Formula; Symmetry; Case; Theory; Remark; Result
amorphous oxide of Ga and Zn in the atomic ratio 1:5; -; "Zn atom (with a share of the trapped electrons; neighbours O at 1.94, 1.95 and 1.99 Å; nearest metal Zn at 2.58 Å; 2.07 Å from the defect) at an O vacancy (charge 0; the missing O was bonded to 4 Zn; nearest metals Zn at 1.5 Å, Zn at 1.7 Å, Zn at 2.0 Å, Zn at 2.1 Å and Zn at 2.8 Å)"; HSE06 ΔSCF on r2SCAN geometries; "not checked against measurements; a learned potential made the glass"; EB(Zn 2p) − ⟨EB(Zn 2p, defect-free film)⟩ 0.45 eV
otherwise clean Si(001)-2×1, with one P atom just under the site; -; "reaction SiH3* → SiH2* + H* (decomposition of an adsorbed fragment; the group's H moves to a surface Si atom that is three or more bonds from its site, and its Si atom bonds to a surface Si atom that is two bonds from its site) at the two atoms of one dimer (Si-SiH3 and Si-H), 2.36 nm² cell"; rev-vdW-DF2//r2SCAN+rVV10; "not checked against measurements; a bare dimer is flat rather than buckled in some state"; "energy change of the reaction -0.71 eV; ΔE_rxn, product at the best site found -0.98 eV"
TiSi2 (titanium silicide); Cmcm; randomly distributed Si vacancies, concentration 9% on the silicon sublattice, 6.1 per 100 sites overall, frozen ions, orientationally averaged; LDA + Kubo-Greenwood on PBEsol geometries; not checked against measurements; "residual electrical resistivity 180 μΩ-cm; residual resistivity per unit defect concentration 30 μΩ cm per % of sites"
the gas-phase dissociative ionization e⁻ + WClBr2 → WBr2 + Cl⁺ + 2 e⁻; -; -; PBE0-D3(BJ)//ωB97X-D3(BJ); not checked against measurements; thermodynamic energy threshold E_thr at 0 K 17.39 eV